Relaxed structures from a DFT study of the reaction O-H* + Ti(NMe2)4 → O-Ti(NMe2)3* + HNMe2 (first ligand exchange) on Ge(100)-(2×1), with one OH and one H on each dimer, and every OH on the same side of the row

They can include metastable forms and reference structures, such as a clean host or a free molecule. Learned potentials proposed many of the starting structures, and made any amorphous part.

A slab (C8Ge56H48N4O4Ti), relaxed in r2SCAN+rVV10 with the first 32 atoms held:
121
Lattice="11.3135 0 0 0 11.3135 0 0 0 30" pbc="T T F"
H 3.679 0.85 6.012
H 9.329 0.845 6
H 4.81 1.982 6.005
H 10.466 1.981 6.005
H 0.845 3.673 6
H 6.507 3.678 6.011
H 1.98 4.81 6.005
H 7.639 4.811 6.005
H 3.673 6.502 6
H 9.335 6.507 6.012
H 4.809 7.637 6.005
H 10.467 7.639 6.005
H 0.85 9.335 6.012
H 6.502 9.33 6
H 1.982 10.467 6.005
H 7.637 10.466 6.005
Ge 2.828 0 6.94
Ge 8.485 0 6.94
Ge 0 2.828 6.94
Ge 5.657 2.828 6.94
Ge 2.828 5.657 6.94
Ge 8.485 5.657 6.94
Ge 0 8.485 6.94
Ge 5.657 8.485 6.94
Ge 1.414 1.414 8.354
Ge 7.071 1.414 8.354
Ge 4.243 4.243 8.354
Ge 9.899 4.243 8.354
Ge 1.414 7.071 8.354
Ge 7.071 7.071 8.354
Ge 4.243 9.899 8.354
Ge 9.899 9.899 8.354
Ge 11.296 0.024 9.76
Ge 2.804 2.847 9.762
Ge 8.509 2.816 9.762
Ge 0.015 5.63 9.76
Ge 5.638 5.678 9.76
Ge 2.854 8.467 9.759
Ge 8.462 8.505 9.76
Ge 5.671 11.291 9.759
Ge 4.235 1.409 11.094
Ge 7.079 4.255 11.098
Ge 9.889 7.06 11.089
Ge 1.43 9.912 11.088
Ge 9.911 1.426 11.248
Ge 4.244 7.069 11.249
Ge 7.064 9.896 11.247
Ge 1.404 4.233 11.253
Ge 5.671 2.815 12.436
Ge 0.023 8.466 12.417
Ge 2.828 0.006 12.491
Ge 8.482 5.666 12.495
Ge 8.486 0.011 12.676
Ge 0 2.828 12.74
Ge 2.825 5.646 12.69
Ge 5.652 8.483 12.714
Ge 9.987 9.826 13.922
Ge 7.009 1.484 13.992
Ge 4.308 4.145 13.964
Ge 9.82 4.318 14.047
Ge 1.346 7.137 13.989
Ge 4.178 9.969 14.026
Ge 1.496 1.352 14.068
Ge 7.125 7.014 14.055
Ge 6.15 5.109 15.245
Ge 9.06 7.991 15.219
Ge 0.534 10.73 15.22
Ge 5.181 0.503 15.27
Ge 3.418 2.289 15.292
Ge 7.936 3.347 15.272
Ge 10.802 6.196 15.27
Ge 2.322 8.97 15.272
H 10.907 2.062 16.535
H 0.565 3.548 16.501
H 5.61 0.151 16.702
H 8.236 2.98 16.732
H 11.163 5.912 16.736
H 2.662 8.564 16.711
O 5.667 5.569 16.914
O 8.837 8.706 16.867
O 11.224 11.142 16.883
O 3.183 2.869 16.954
C 11.298 2.872 17.151
H 10.569 10.491 17.19
H 5.008 4.948 17.251
H 2.36 2.503 17.396
H 10.444 3.459 17.525
H 8.432 8.089 17.487
H 9.159 1.134 17.778
H 3.728 10.295 17.917
H 8.252 10.954 18.035
N 0.807 2.367 18.239
H 3.391 0.693 18.251
C 8.837 0.424 18.542
H 1.642 4.291 18.514
C 3.324 10.997 18.664
H 2.24 8.575 18.92
Ti 0.477 0.554 19.039
N 1.966 10.665 19.014
C 1.165 3.495 19.101
H 8.151 0.952 19.225
N 9.973 11.187 19.255
H 4 10.946 19.534
H 0.279 3.931 19.584
C 1.853 9.35 19.598
H 0.81 9.107 19.812
H 1.861 3.18 19.878
H 9.026 9.447 19.989
C 9.545 10.349 20.35
H 2.422 9.27 20.538
N 0.689 1.051 20.888
H 10.117 1.98 20.884
H 10.396 10.033 20.954
H 8.843 10.878 21.013
H 2.594 0.277 21.279
C 10.966 1.816 21.55
C 1.821 0.871 21.763
H 0.024 2.799 21.875
H 2.266 1.837 22.054
H 10.598 1.299 22.45
H 1.531 0.368 22.699

A slab (C8Ge56H48N4O4Ti), relaxed in r2SCAN+rVV10 with the first 32 atoms held:
121
Lattice="11.3135 0 0 0 11.3135 0 0 0 30" pbc="T T F"
H 3.679 0.85 6.012
H 9.329 0.845 6
H 4.81 1.982 6.005
H 10.466 1.981 6.005
H 0.845 3.673 6
H 6.507 3.678 6.011
H 1.98 4.81 6.005
H 7.639 4.811 6.005
H 3.673 6.502 6
H 9.335 6.507 6.012
H 4.809 7.637 6.005
H 10.467 7.639 6.005
H 0.85 9.335 6.012
H 6.502 9.33 6
H 1.982 10.467 6.005
H 7.637 10.466 6.005
Ge 2.828 0 6.94
Ge 8.485 0 6.94
Ge 0 2.828 6.94
Ge 5.657 2.828 6.94
Ge 2.828 5.657 6.94
Ge 8.485 5.657 6.94
Ge 0 8.485 6.94
Ge 5.657 8.485 6.94
Ge 1.414 1.414 8.354
Ge 7.071 1.414 8.354
Ge 4.243 4.243 8.354
Ge 9.899 4.243 8.354
Ge 1.414 7.071 8.354
Ge 7.071 7.071 8.354
Ge 4.243 9.899 8.354
Ge 9.899 9.899 8.354
Ge 11.294 0.025 9.758
Ge 2.805 2.845 9.762
Ge 8.511 2.821 9.76
Ge 0.008 5.629 9.761
Ge 5.639 5.682 9.76
Ge 2.862 8.472 9.757
Ge 8.461 8.503 9.763
Ge 5.668 11.283 9.761
Ge 4.227 1.396 11.096
Ge 7.09 4.269 11.096
Ge 9.879 7.053 11.097
Ge 1.435 9.916 11.081
Ge 9.901 1.422 11.244
Ge 1.401 4.232 11.247
Ge 4.26 7.085 11.25
Ge 7.056 9.886 11.255
Ge 5.698 2.795 12.405
Ge 0.042 8.453 12.394
Ge 2.806 0.014 12.511
Ge 8.454 5.69 12.532
Ge 11.301 2.827 12.729
Ge 2.829 5.662 12.659
Ge 8.482 11.31 12.672
Ge 5.663 8.479 12.758
Ge 4.339 4.162 13.876
Ge 9.997 9.802 13.875
Ge 7.017 1.482 14
Ge 9.814 4.316 14.031
Ge 1.363 7.138 13.98
Ge 4.157 9.971 14.041
Ge 1.445 1.35 14.098
Ge 7.133 7.027 14.165
Ge 3.409 2.35 15.197
Ge 5.141 0.54 15.251
Ge 7.961 3.332 15.293
Ge 6.129 5.058 15.27
Ge 10.839 6.162 15.254
Ge 9.135 8.009 15.274
Ge 2.293 8.988 15.28
Ge 0.471 10.721 15.259
H 5.486 0.258 16.72
H 8.313 2.937 16.737
H 11.262 5.797 16.686
H 2.628 8.586 16.726
O 3.234 3.123 16.833
O 5.444 5.314 16.916
O 9.089 8.825 16.863
O 11.151 11.013 16.913
H 4.718 4.683 17.051
H 5.509 7.754 17.111
H 10.447 10.353 17.063
H 6.711 9.047 17.334
H 2.865 2.526 17.493
H 4.984 9.402 17.519
H 8.896 5.666 17.708
H 8.941 8.219 17.671
C 5.76 8.646 17.704
H 8.364 0.261 17.975
H 7.247 6.078 18.23
H 6.705 11.184 18.472
C 8.285 6.016 18.558
H 10.794 6.831 18.701
C 7.702 0.111 18.842
N 8.76 7.3 19.048
H 4.37 6.819 19.073
N 5.844 8.319 19.115
H 8.353 5.23 19.326
H 7.639 1.068 19.379
C 10.139 7.202 19.502
H 3.778 8.433 19.504
H 10.247 10.846 19.542
C 4.622 7.738 19.62
N 8.184 10.375 19.708
H 10.522 8.178 19.804
Ti 7.529 8.602 19.918
C 9.466 10.697 20.302
H 10.241 6.512 20.353
H 4.723 7.502 20.68
H 9.402 0.306 20.897
H 9.794 9.901 20.978
H 7.015 6.201 21.171
N 7.424 8.174 21.765
C 7.18 6.783 22.083
H 8.025 6.33 22.621
H 7.809 10.028 22.644
H 6.286 6.667 22.714
C 7.631 8.992 22.935
H 8.491 8.644 23.527
H 6.753 8.972 23.596

A slab (C8Ge56H48N4O4Ti), relaxed in r2SCAN+rVV10 with the first 32 atoms held:
121
Lattice="11.3135 0 0 0 11.3135 0 0 0 30" pbc="T T F"
H 3.679 0.85 6.012
H 9.329 0.845 6
H 4.81 1.982 6.005
H 10.466 1.981 6.005
H 0.845 3.673 6
H 6.507 3.678 6.011
H 1.98 4.81 6.005
H 7.639 4.811 6.005
H 3.673 6.502 6
H 9.335 6.507 6.012
H 4.809 7.637 6.005
H 10.467 7.639 6.005
H 0.85 9.335 6.012
H 6.502 9.33 6
H 1.982 10.467 6.005
H 7.637 10.466 6.005
Ge 2.828 0 6.94
Ge 8.485 0 6.94
Ge 0 2.828 6.94
Ge 5.657 2.828 6.94
Ge 2.828 5.657 6.94
Ge 8.485 5.657 6.94
Ge 0 8.485 6.94
Ge 5.657 8.485 6.94
Ge 1.414 1.414 8.354
Ge 7.071 1.414 8.354
Ge 4.243 4.243 8.354
Ge 9.899 4.243 8.354
Ge 1.414 7.071 8.354
Ge 7.071 7.071 8.354
Ge 4.243 9.899 8.354
Ge 9.899 9.899 8.354
Ge 11.294 0.022 9.763
Ge 2.806 2.848 9.759
Ge 8.508 2.802 9.761
Ge 0.023 5.637 9.758
Ge 5.637 5.676 9.759
Ge 2.839 8.47 9.765
Ge 8.465 8.507 9.757
Ge 5.679 11.297 9.758
Ge 4.246 1.42 11.09
Ge 7.071 4.235 11.087
Ge 9.906 7.078 11.086
Ge 1.409 9.908 11.11
Ge 1.408 4.235 11.248
Ge 4.232 7.065 11.241
Ge 7.08 9.908 11.243
Ge 9.907 1.415 11.258
Ge 8.512 5.635 12.436
Ge 2.846 0.005 12.467
Ge 5.655 2.832 12.465
Ge 11.294 8.498 12.479
Ge 8.493 0.005 12.715
Ge 0.005 2.827 12.726
Ge 2.821 5.643 12.699
Ge 5.656 8.487 12.669
Ge 7.148 6.997 13.928
Ge 1.509 1.347 14.028
Ge 7 1.488 14.005
Ge 4.293 4.158 14.022
Ge 9.828 4.318 14.033
Ge 1.328 7.126 13.99
Ge 4.201 9.966 13.998
Ge 9.953 9.837 14.064
Ge 6.193 5.158 15.201
Ge 2.353 8.955 15.228
Ge 0.603 10.736 15.235
Ge 5.172 0.493 15.277
Ge 3.4 2.266 15.312
Ge 7.936 3.362 15.26
Ge 10.782 6.199 15.277
Ge 8.974 7.931 15.252
H 0.597 3.527 16.389
H 10.949 2.044 16.52
H 5.565 0.114 16.714
H 8.226 3.023 16.729
H 11.152 5.891 16.735
H 2.677 8.61 16.694
O 5.896 5.825 16.855
O 8.426 8.308 16.923
O 3.164 2.762 17.002
O 0.327 11.13 16.976
C 11.29 2.922 17.071
H 7.705 7.713 17.168
H 9.331 0.823 17.267
H 10.412 3.534 17.323
H 2.3 2.487 17.421
H 5.372 5.219 17.39
H 0.935 10.625 17.577
H 8.592 10.612 17.771
C 8.881 0.301 18.112
N 0.724 2.544 18.257
H 3.507 10.206 18.325
H 7.964 0.844 18.39
H 1.641 4.443 18.369
H 3.211 0.637 18.456
C 1.069 3.752 19.003
C 3.074 10.992 18.963
N 9.797 0.235 19.236
Ti 0.3 0.833 19.182
N 1.671 10.743 19.235
H 0.172 4.287 19.345
H 1.849 8.637 19.324
H 1.678 3.504 19.872
C 1.459 9.48 19.914
H 3.671 11.011 19.887
H 0.394 9.309 20.081
H 8.888 9.862 20.118
C 9.181 10.892 20.369
H 8.267 0.105 20.686
H 10.011 2.483 20.825
H 1.969 9.454 20.889
N 0.481 1.385 21.001
H 9.868 10.859 21.215
H 2.269 0.437 21.533
C 10.803 2.288 21.551
H 11.252 3.251 21.834
C 1.533 1.121 21.951
H 2.053 2.046 22.244
H 10.339 1.866 22.455
H 1.134 0.677 22.876

A slab (C8Ge56H48N4O4Ti), relaxed in r2SCAN+rVV10 with the first 32 atoms held:
121
Lattice="11.3135 0 0 0 11.3135 0 0 0 30" pbc="T T F"
H 3.678 0.85 6.012
H 9.329 0.845 6
H 4.81 1.982 6.005
H 10.466 1.981 6.005
H 0.845 3.673 6
H 6.507 3.678 6.011
H 1.98 4.81 6.005
H 7.639 4.81 6.005
H 3.673 6.502 6
H 9.335 6.507 6.012
H 4.809 7.638 6.005
H 10.467 7.639 6.005
H 0.85 9.335 6.012
H 6.502 9.33 6
H 1.982 10.467 6.005
H 7.637 10.466 6.005
Ge 2.828 0 6.94
Ge 8.485 0 6.94
Ge 0 2.828 6.94
Ge 5.657 2.828 6.94
Ge 2.828 5.657 6.94
Ge 8.485 5.657 6.94
Ge 0 8.485 6.94
Ge 5.657 8.485 6.94
Ge 1.414 1.414 8.354
Ge 7.071 1.414 8.354
Ge 4.243 4.243 8.354
Ge 9.899 4.243 8.354
Ge 1.414 7.071 8.354
Ge 7.071 7.071 8.354
Ge 4.243 9.899 8.354
Ge 9.899 9.899 8.354
Ge 11.289 0.02 9.759
Ge 8.499 2.807 9.759
Ge 2.811 2.853 9.759
Ge 0.023 5.645 9.762
Ge 5.632 5.676 9.762
Ge 2.845 8.458 9.759
Ge 8.467 8.507 9.761
Ge 5.683 11.295 9.758
Ge 4.259 1.427 11.086
Ge 7.063 4.238 11.095
Ge 9.906 7.083 11.099
Ge 1.403 9.888 11.085
Ge 9.892 1.412 11.245
Ge 1.425 4.255 11.248
Ge 7.072 9.897 11.249
Ge 4.232 7.062 11.253
Ge 8.497 5.645 12.44
Ge 2.852 11.292 12.412
Ge 5.655 2.834 12.49
Ge 11.312 8.494 12.493
Ge 8.48 -0.001 12.712
Ge 0 2.84 12.673
Ge 2.828 5.657 12.74
Ge 5.653 8.474 12.692
Ge 1.502 1.339 13.913
Ge 7.005 1.483 14.024
Ge 9.836 4.312 13.993
Ge 7.134 6.973 13.971
Ge 1.335 7.148 14.047
Ge 9.955 9.845 14.05
Ge 4.172 9.966 13.987
Ge 4.324 4.181 14.068
Ge 3.358 2.245 15.215
Ge 8.981 7.941 15.242
Ge 0.574 10.824 15.217
Ge 5.148 0.486 15.268
Ge 8.009 3.328 15.271
Ge 6.245 5.113 15.296
Ge 10.765 6.177 15.271
Ge 2.316 9.027 15.271
H 2.42 4.889 16.526
H 3.398 6.37 16.496
H 5.488 0.077 16.706
H 8.436 2.972 16.702
H 11.065 5.813 16.73
H 2.681 8.742 16.736
O 0.348 0.24 16.858
O 2.72 2.652 16.873
O 8.512 8.417 16.911
O 6.005 5.681 16.96
C 2.814 5.696 17.144
H 2.056 2.003 17.166
H 7.857 7.799 17.261
H 5.179 5.316 17.399
H 1.961 6.286 17.516
H 11.245 10.947 17.481
H 0.674 3.939 17.735
H 6.539 1.789 17.92
H 11.022 2.502 18.086
N 3.631 5.185 18.233
H 6.207 3.494 18.285
C 0.34 3.281 18.54
H 4.476 7.105 18.514
C 6.128 2.477 18.676
H 5.023 0.056 18.888
N 4.762 2.148 19.001
Ti 3.291 3.371 19.029
C 3.99 6.312 19.098
H 11.011 3.874 19.211
N 1.468 2.714 19.252
C 4.635 0.828 19.571
H 6.789 2.403 19.555
H 3.103 6.753 19.574
H 3.588 0.591 19.773
H 4.677 5.992 19.879
H 0.491 1.001 20.007
C 1.029 1.896 20.357
H 5.195 0.734 20.515
N 3.513 3.861 20.879
H 1.638 4.813 20.886
H 1.877 1.569 20.96
H 0.34 2.445 21.019
H 5.406 3.054 21.267
C 2.49 4.638 21.546
C 4.644 3.661 21.752
H 2.875 5.617 21.869
H 5.105 4.619 22.044
H 2.122 4.127 22.449
H 4.345 3.162 22.687

A slab (C6Ge56H41N3O4Ti), relaxed in r2SCAN+rVV10 with the first 32 atoms held:
111
Lattice="11.3135 0 0 0 11.3135 0 0 0 30" pbc="T T F"
H 3.679 0.85 6.012
H 9.329 0.845 6
H 4.81 1.982 6.005
H 10.466 1.981 6.005
H 0.845 3.673 6
H 6.507 3.678 6.011
H 1.98 4.81 6.005
H 7.639 4.811 6.005
H 3.673 6.502 6
H 9.335 6.507 6.012
H 4.809 7.637 6.005
H 10.467 7.639 6.005
H 0.85 9.335 6.012
H 6.502 9.33 6
H 1.982 10.467 6.005
H 7.637 10.466 6.005
Ge 2.828 0 6.94
Ge 8.485 0 6.94
Ge 0 2.828 6.94
Ge 5.657 2.828 6.94
Ge 2.828 5.657 6.94
Ge 8.485 5.657 6.94
Ge 0 8.485 6.94
Ge 5.657 8.485 6.94
Ge 1.414 1.414 8.354
Ge 7.071 1.414 8.354
Ge 4.243 4.243 8.354
Ge 9.899 4.243 8.354
Ge 1.414 7.071 8.354
Ge 7.071 7.071 8.354
Ge 4.243 9.899 8.354
Ge 9.899 9.899 8.354
Ge 11.294 0.022 9.762
Ge 2.808 2.847 9.761
Ge 8.51 2.804 9.757
Ge 0.022 5.635 9.759
Ge 5.636 5.678 9.759
Ge 2.842 8.472 9.763
Ge 8.463 8.506 9.759
Ge 5.676 11.294 9.759
Ge 4.243 1.414 11.094
Ge 7.075 4.239 11.081
Ge 9.902 7.073 11.087
Ge 1.413 9.911 11.107
Ge 1.41 4.236 11.248
Ge 4.235 7.071 11.243
Ge 7.071 9.902 11.246
Ge 9.906 1.416 11.254
Ge 8.502 5.638 12.446
Ge 2.839 0.007 12.482
Ge 5.668 2.825 12.45
Ge 11.307 8.487 12.464
Ge 8.487 0.003 12.703
Ge 0.006 2.827 12.721
Ge 2.822 5.651 12.697
Ge 5.649 8.486 12.69
Ge 1.497 1.353 14.042
Ge 7.003 1.487 14.004
Ge 4.312 4.161 13.987
Ge 9.83 4.314 14.025
Ge 7.139 6.99 13.958
Ge 1.336 7.136 14
Ge 9.958 9.829 14.02
Ge 4.183 9.966 14.02
Ge 6.192 5.13 15.221
Ge 8.986 7.945 15.235
Ge 0.557 10.749 15.246
Ge 5.164 0.505 15.276
Ge 3.401 2.302 15.288
Ge 7.961 3.344 15.27
Ge 10.781 6.196 15.267
Ge 2.327 8.971 15.264
H 5.568 0.135 16.713
H 8.309 2.983 16.725
H 11.132 5.887 16.729
H 2.663 8.589 16.714
O 3.159 2.913 16.944
O 5.815 5.737 16.878
O 8.48 8.396 16.903
O 0.128 11.189 16.91
H 10.935 2.611 17.044
H 7.77 7.813 17.201
H 5.204 5.141 17.327
H 2.416 2.483 17.447
H 0.665 3.988 17.428
H 3.079 0.133 17.747
C 0.113 3.144 17.863
H 9.104 10.363 18.354
H 10.645 3.558 18.516
H 3.645 9.939 18.48
Ti 0.496 0.371 18.613
N 1.021 2.256 18.579
C 3.227 10.93 18.703
H 3.987 0.187 19.257
H 8.219 0.244 19.329
H 2.227 3.819 19.323
C 9.037 10.822 19.34
N 1.983 10.841 19.437
N 10.292 0.13 19.709
C 1.668 2.945 19.683
H 8.764 10.036 20.058
H 2.37 2.276 20.184
H 0.941 3.305 20.426
H 2.458 9.089 20.508
C 2.114 10.119 20.679
C 10.26 0.756 21.012
H 9.497 1.545 21.067
H 1.155 10.074 21.196
H 11.228 1.207 21.252
H 2.846 10.599 21.347
H 10.034 0.021 21.798

A slab (C6Ge56H41N3O4Ti), relaxed in r2SCAN+rVV10 with the first 32 atoms held:
111
Lattice="11.3135 0 0 0 11.3135 0 0 0 30" pbc="T T F"
H 3.679 0.85 6.012
H 9.329 0.845 6
H 4.81 1.982 6.005
H 10.466 1.981 6.005
H 0.845 3.673 6
H 6.507 3.678 6.011
H 1.98 4.81 6.005
H 7.639 4.811 6.005
H 3.673 6.502 6
H 9.335 6.507 6.012
H 4.809 7.637 6.005
H 10.467 7.639 6.005
H 0.85 9.335 6.012
H 6.502 9.33 6
H 1.982 10.467 6.005
H 7.637 10.466 6.005
Ge 2.828 0 6.94
Ge 8.485 0 6.94
Ge 0 2.828 6.94
Ge 5.657 2.828 6.94
Ge 2.828 5.657 6.94
Ge 8.485 5.657 6.94
Ge 0 8.485 6.94
Ge 5.657 8.485 6.94
Ge 1.414 1.414 8.354
Ge 7.071 1.414 8.354
Ge 4.243 4.243 8.354
Ge 9.899 4.243 8.354
Ge 1.414 7.071 8.354
Ge 7.071 7.071 8.354
Ge 4.243 9.899 8.354
Ge 9.899 9.899 8.354
Ge 11.291 0.017 9.763
Ge 8.501 2.797 9.758
Ge 2.81 2.851 9.76
Ge 0.026 5.645 9.759
Ge 5.632 5.676 9.76
Ge 2.837 8.462 9.76
Ge 8.468 8.509 9.761
Ge 5.684 11.301 9.76
Ge 4.255 1.427 11.092
Ge 7.06 4.227 11.083
Ge 9.919 7.091 11.094
Ge 1.399 9.887 11.102
Ge 1.417 4.248 11.247
Ge 4.23 7.067 11.245
Ge 7.083 9.911 11.249
Ge 9.889 1.401 11.252
Ge 8.516 5.627 12.403
Ge 2.854 11.292 12.425
Ge 5.652 2.839 12.495
Ge 11.298 8.504 12.52
Ge 11.31 2.823 12.678
Ge 2.82 5.661 12.722
Ge 5.653 8.494 12.669
Ge 8.49 11.308 12.746
Ge 1.493 1.323 13.928
Ge 7.161 6.989 13.887
Ge 6.993 1.488 14.04
Ge 9.837 4.31 13.987
Ge 1.34 7.143 14.042
Ge 4.184 9.968 13.997
Ge 4.298 4.187 14.06
Ge 9.963 9.844 14.122
Ge 3.325 2.269 15.235
Ge 6.241 5.17 15.206
Ge 8.971 7.892 15.248
Ge 5.124 0.514 15.28
Ge 7.979 3.363 15.261
Ge 10.788 6.151 15.277
Ge 2.35 8.994 15.279
Ge 0.613 10.805 15.289
H 5.452 0.136 16.733
H 8.343 3.071 16.726
H 11.119 5.735 16.719
H 2.76 8.664 16.723
O 6.037 5.922 16.845
O 0.417 0.117 16.932
O 2.784 2.701 16.896
O 8.341 8.195 16.906
H 9.105 0.803 17.138
H 2.045 2.127 17.142
H 7.624 7.567 17.085
H 7.931 10.785 17.256
H 5.65 5.316 17.486
C 8.51 0.206 17.834
H 10.78 8.417 17.768
H 1.043 7.623 18.01
H 7.796 0.883 18.327
C 0.216 8.141 18.519
Ti 11.255 10.968 18.671
N 9.368 10.857 18.793
H 2.46 0.625 19.044
H 8.055 9.25 19.145
H 11.046 7.411 19.187
N 0.672 9.306 19.247
H 2.18 2.299 19.548
C 8.631 10.002 19.699
C 1.981 1.25 19.808
H 2.53 8.5 19.841
N 0.562 0.969 19.888
C 1.635 8.979 20.268
H 7.927 10.591 20.306
H 9.313 9.487 20.377
H 11.298 2.849 20.649
H 2.488 1.041 20.761
H 1.948 9.878 20.8
H 10.134 1.529 20.887
C 11.195 1.776 20.87
H 1.214 8.277 21.004
H 0.292 1.611 21.877

A slab (C6Ge56H41N3O4Ti), relaxed in r2SCAN+rVV10 with the first 32 atoms held:
111
Lattice="11.3135 0 0 0 11.3135 0 0 0 30" pbc="T T F"
H 3.678 0.85 6.012
H 9.329 0.845 6
H 4.81 1.982 6.005
H 10.466 1.981 6.005
H 0.845 3.673 6
H 6.507 3.678 6.011
H 1.98 4.81 6.005
H 7.639 4.81 6.005
H 3.673 6.502 6
H 9.335 6.507 6.012
H 4.809 7.638 6.005
H 10.467 7.639 6.005
H 0.85 9.335 6.012
H 6.502 9.33 6
H 1.982 10.467 6.005
H 7.637 10.466 6.005
Ge 2.828 0 6.94
Ge 8.485 0 6.94
Ge 0 2.828 6.94
Ge 5.657 2.828 6.94
Ge 2.828 5.657 6.94
Ge 8.485 5.657 6.94
Ge 0 8.485 6.94
Ge 5.657 8.485 6.94
Ge 1.414 1.414 8.354
Ge 7.071 1.414 8.354
Ge 4.243 4.243 8.354
Ge 9.899 4.243 8.354
Ge 1.414 7.071 8.354
Ge 7.071 7.071 8.354
Ge 4.243 9.899 8.354
Ge 9.899 9.899 8.354
Ge 11.293 0.023 9.761
Ge 2.808 2.849 9.761
Ge 8.508 2.805 9.758
Ge 0.023 5.636 9.759
Ge 5.635 5.676 9.76
Ge 2.841 8.47 9.763
Ge 8.464 8.506 9.76
Ge 5.677 11.295 9.759
Ge 4.245 1.416 11.094
Ge 7.071 4.235 11.085
Ge 9.904 7.073 11.088
Ge 1.412 9.91 11.102
Ge 4.232 7.065 11.243
Ge 7.07 9.901 11.246
Ge 9.905 1.417 11.253
Ge 1.413 4.241 11.25
Ge 8.5 5.637 12.443
Ge 2.837 0.006 12.471
Ge 5.666 2.823 12.463
Ge 11.31 8.488 12.465
Ge 8.488 0.002 12.701
Ge 0.007 2.83 12.716
Ge 2.824 5.651 12.71
Ge 5.645 8.482 12.684
Ge 1.497 1.352 14.03
Ge 7.008 1.479 14.012
Ge 4.31 4.156 14.011
Ge 9.831 4.316 14.021
Ge 7.136 6.988 13.952
Ge 1.337 7.143 14.008
Ge 9.96 9.834 14.016
Ge 4.175 9.96 14.007
Ge 6.204 5.128 15.227
Ge 8.981 7.949 15.223
Ge 0.549 10.766 15.248
Ge 5.163 0.487 15.267
Ge 3.405 2.272 15.288
Ge 7.971 3.339 15.273
Ge 10.774 6.204 15.26
Ge 2.322 8.987 15.271
H 5.522 0.118 16.716
H 8.332 2.979 16.726
H 11.107 5.912 16.727
H 2.684 8.62 16.719
H 11.003 2.943 16.927
O 5.851 5.746 16.885
O 8.479 8.395 16.892
O 0.111 11.231 16.891
O 3.186 2.809 16.977
H 7.786 7.798 17.199
H 0.968 4.099 17.323
H 2.414 2.41 17.441
H 5.26 5.147 17.356
C 0.228 3.414 17.757
H 7.754 0.704 17.917
H 8.846 10.618 17.901
H 10.818 4.02 18.323
C 8.453 0.109 18.524
Ti 0.008 0.678 18.542
H 2.508 10.921 18.532
N 0.872 2.412 18.592
N 9.518 0.935 19.057
H 8.336 2.66 19.348
H 7.871 10.959 19.334
H 2.355 3.707 19.356
H 2.273 9.429 19.456
C 2.217 10.526 19.512
C 1.58 3.014 19.708
C 9.031 2.006 19.895
N 0.889 10.978 19.876
H 2.97 10.864 20.238
H 2.055 2.24 20.311
H 9.858 2.619 20.261
H 0.899 3.587 20.356
H 8.49 1.612 20.767
H 0.439 9.383 21.181
C 0.455 10.482 21.159
H 10.765 10.844 21.381
H 1.13 10.813 21.962

A slab (C6Ge56H41N3O4Ti), relaxed in r2SCAN+rVV10 with the first 32 atoms held:
111
Lattice="11.3135 0 0 0 11.3135 0 0 0 30" pbc="T T F"
H 3.679 0.85 6.012
H 9.329 0.845 6
H 4.81 1.982 6.005
H 10.466 1.981 6.005
H 0.845 3.673 6
H 6.507 3.678 6.011
H 1.98 4.81 6.005
H 7.639 4.811 6.005
H 3.673 6.502 6
H 9.335 6.507 6.012
H 4.809 7.637 6.005
H 10.467 7.639 6.005
H 0.85 9.335 6.012
H 6.502 9.33 6
H 1.982 10.467 6.005
H 7.637 10.466 6.005
Ge 2.828 0 6.94
Ge 8.485 0 6.94
Ge 0 2.828 6.94
Ge 5.657 2.828 6.94
Ge 2.828 5.657 6.94
Ge 8.485 5.657 6.94
Ge 0 8.485 6.94
Ge 5.657 8.485 6.94
Ge 1.414 1.414 8.354
Ge 7.071 1.414 8.354
Ge 4.243 4.243 8.354
Ge 9.899 4.243 8.354
Ge 1.414 7.071 8.354
Ge 7.071 7.071 8.354
Ge 4.243 9.899 8.354
Ge 9.899 9.899 8.354
Ge 11.294 0.022 9.761
Ge 2.804 2.85 9.759
Ge 8.51 2.804 9.759
Ge 0.018 5.641 9.762
Ge 5.637 5.678 9.759
Ge 2.842 8.469 9.764
Ge 8.465 8.503 9.761
Ge 5.679 11.291 9.758
Ge 4.241 1.412 11.083
Ge 7.077 4.243 11.083
Ge 9.901 7.075 11.101
Ge 1.411 9.908 11.104
Ge 1.407 4.241 11.248
Ge 4.237 7.068 11.245
Ge 7.074 9.896 11.248
Ge 9.905 1.413 11.254
Ge 5.661 2.825 12.438
Ge 2.841 0.003 12.468
Ge 8.502 5.636 12.462
Ge 11.306 8.497 12.477
Ge 0.004 2.827 12.717
Ge 2.821 5.653 12.699
Ge 5.653 8.481 12.695
Ge 8.492 11.308 12.705
Ge 1.507 1.355 14.02
Ge 6.996 1.483 13.98
Ge 4.31 4.158 13.985
Ge 9.833 4.305 14.039
Ge 7.14 6.987 13.98
Ge 1.338 7.142 14.003
Ge 9.965 9.838 14.048
Ge 4.179 9.964 14.013
Ge 6.187 5.115 15.229
Ge 5.167 0.502 15.261
Ge 3.403 2.296 15.281
Ge 7.95 3.326 15.263
Ge 10.799 6.185 15.276
Ge 8.999 7.937 15.251
Ge 2.324 8.983 15.268
Ge 0.568 10.782 15.265
H 5.594 0.13 16.689
H 8.259 2.925 16.715
H 11.189 5.873 16.728
H 2.684 8.605 16.715
O 3.096 2.921 16.925
O 5.783 5.668 16.897
O 8.508 8.394 16.922
O 0.218 11.261 16.934
H 0.414 3.064 17.23
H 7.806 7.811 17.234
H 5.116 5.092 17.29
H 2.713 2.242 17.541
H 10.138 3.772 17.566
C 11.049 3.375 18.032
H 2.878 10.674 18.107
H 4.18 0.479 18.534
Ti 0.375 0.664 18.598
H 0.225 4.206 18.561
H 10.045 9.476 18.577
C 3.2 0.096 18.851
N 10.753 2.278 18.928
N 2.227 1.174 18.967
H 8.853 2.971 19.519
C 10.333 9.533 19.626
H 3.62 2.593 19.68
H 3.346 10.883 19.805
H 10.895 8.623 19.88
N 11.116 10.723 19.889
C 2.648 2.157 19.95
C 9.805 2.637 19.955
H 1.918 2.965 20.012
H 9.413 9.528 20.228
H 9.604 1.782 20.601
H 10.184 3.462 20.576
H 2.759 1.712 20.951
C 0.199 10.851 21.273
H 0.774 0.454 21.43
H 0.817 10.002 21.598
H 10.635 10.891 21.935
